| Formula | Space group | Functional | Shear modulus [GPa] | Elastic modulus [GPa] |
|---|---|---|---|---|
| ScFe2Si2 | Pbcm | r²SCAN | 114 | 272 |